Computed values

When In<sub>4</sub>TeSe<sub>2</sub>S in Fmm2 is calculated with LDA, the longest Te bond length in the first coordination shell is 2.791 angstrom.
We ran r2SCAN+rVV10 on Mo2STe3 in Imm2 and found that its longest Te bond length in the first coordination shell is 2.739 angstrom.
We ran PBE+D3(BJ) on Nb<sub>2</sub>W<sub>2</sub>Se<sub>7</sub>Te in Cm ((100) plane strained biaxially by -1.5%) and found that its longest Te bond length in the first coordination shell is 2.760 angstrom and its ε<sub>⊥</sub> (normal to the (100) plane) is 0.556 %.
We ran PBE+D3(BJ) on MoTe2 in P21/m (-1.6% biaxial strain in the (001) plane) and found that its longest Te bond length in the first coordination shell is 2.785 angstrom and its ε<sub>⊥</sub> (normal to the (001) plane) is 2.242 %.
When silver aluminum ditelluride in Pm (uniaxial strain ∥ [100]: +1.5%) is calculated with PBEsol, the longest Te bond length in the first coordination shell is 2.843 angstrom and the average lateral strain is -0.599 %.
We ran r2SCAN on ZnCd<sub>2</sub>Hg<sub>3</sub>S<sub>3</sub>Te<sub>3</sub> in Cm ((001) plane strained biaxially by -0.5%) and found that its longest Te bond length in the first coordination shell is 2.827 angstrom and its ε<sub>⊥</sub> (normal to the (001) plane) is 0.402 %.
We ran PBE on PdTeSe in P2<sub>1</sub>/c (uniaxial strain ∥ [001]: -0.8%) and found that its longest Te bond length in the first coordination shell is 2.827 angstrom and its average lateral strain is 0.465 %.
When Cd<sub>4</sub>SeTe<sub>3</sub> in Pmm2 ((100) plane strained biaxially by -1.5%) is calculated with r2SCAN, the longest Te bond length in the first coordination shell is 2.826 angstrom and the ε<sub>⊥</sub> (normal to the (100) plane) is 1.480 %.
When HfZrSe<sub>2</sub>Te<sub>2</sub> in P2/m (uniaxial strain ∥ [001]: +2.4%) is calculated with r2SCAN+D3(BJ), the longest Te bond length in the first coordination shell is 2.918 angstrom and the average lateral strain is -0.419 %.
We ran PBE+D3(BJ) on VPtTe<sub>4</sub> in C2/m (uniaxial strain ∥ [001]: -2.25%) and found that its longest Te bond length in the first coordination shell is 2.709 angstrom and its average lateral strain is 0.943 %.
We ran PBEsol on RhTe2 in Pnnm (-0.5% uniaxial strain along [010]) and found that its longest Te bond length in the first coordination shell is 2.962 angstrom and its average lateral strain is 0.173 %.
When Ti<sub>5</sub>Te<sub>2</sub>Se<sub>2</sub> in C2/m ((100) plane strained biaxially by -2.4%) is calculated with PBEsol, the longest Te bond length in the first coordination shell is 2.909 angstrom and the ε<sub>⊥</sub> (normal to the (100) plane) is 1.908 %.
We ran r2SCAN+D3(BJ) on W<sub>4</sub>Se<sub>7</sub>Te in Pm ((001) plane strained biaxially by -0.8%) and found that its longest Te bond length in the first coordination shell is 2.702 angstrom and its ε<sub>⊥</sub> (normal to the (001) plane) is 0.354 %.
We ran PBE+D3(BJ) on W3MoSe2Te6 in Pm (+0.5% biaxial strain in the (001) plane) and found that its longest Te bond length in the first coordination shell is 2.826 angstrom and its ε<sub>⊥</sub> (normal to the (001) plane) is -0.713 %.
We ran PBE+D3(BJ) on WMo<sub>2</sub>VTe<sub>8</sub> in Pm ((001) plane strained biaxially by -1.2%) and found that its longest Te bond length in the first coordination shell is 2.795 angstrom and its ε<sub>⊥</sub> (normal to the (001) plane) is 1.049 %.
When WMoTe4 in Pm (+1% biaxial strain in the (001) plane) is calculated with PBE+D3(BJ), the longest Te bond length in the first coordination shell is 2.830 angstrom and the ε<sub>⊥</sub> (normal to the (001) plane) is -1.062 %.
When GeSb<sub>2</sub>SeTe<sub>3</sub> in Cm ((010) plane strained biaxially by -1%) is calculated with rev-vdW-DF2, the longest Te bond length in the first coordination shell is 3.270 angstrom and the ε<sub>⊥</sub> (normal to the (010) plane) is 0.584 %.
We ran PBE+D3(BJ) on Sn<sub>4</sub>S<sub>3</sub>Se<sub>2</sub>Te<sub>3</sub> in Pm (uniaxial strain ∥ [010]: -1.2%) and found that its longest Te bond length in the first coordination shell is 2.944 angstrom and its average lateral strain is 0.393 %.
When HfPtTe<sub>4</sub> in P2/m (pressure: 2 GPa) is calculated with r2SCAN+D3(BJ), the longest Te bond length in the first coordination shell is 2.865 angstrom and the (V − V<sub>0</sub>)/V<sub>0</sub> is -5.998 %.
We ran PBEsol on BaTeSe in Fmmm ((010) plane strained biaxially by -0.5%) and found that its longest Te bond length in the first coordination shell is 2.754 angstrom and its ε<sub>⊥</sub> (normal to the (010) plane) is 0.204 %.
When Mo<sub>2</sub>SSe<sub>2</sub>Te in Cm (uniaxial strain ∥ [001]: +1.2%) is calculated with r2SCAN+D3(BJ), the longest Te bond length in the first coordination shell is 2.705 angstrom and the average lateral strain is -0.235 %.
We ran rVV10 on Pb<sub>2</sub>Ge<sub>2</sub>Se<sub>3</sub>Te<sub>3</sub> in Cm ((001) plane strained biaxially by -1.5%) and found that its longest Te bond length in the first coordination shell is 3.731 angstrom and its ε<sub>⊥</sub> (normal to the (001) plane) is 2.300 %.
We ran LDA on Sb<sub>4</sub>Te<sub>3</sub>Se<sub>3</sub> in Cm ((001) plane strained biaxially by -1.5%) and found that its longest Te bond length in the first coordination shell is 3.350 angstrom and its ε<sub>⊥</sub> (normal to the (001) plane) is 1.476 %.
When NbW<sub>3</sub>Se<sub>6</sub>Te<sub>2</sub> in Pm (uniaxial strain ∥ [010]: -0.8%) is calculated with PBE+D3(BJ), the longest Te bond length in the first coordination shell is 2.768 angstrom and the average lateral strain is 0.125 %.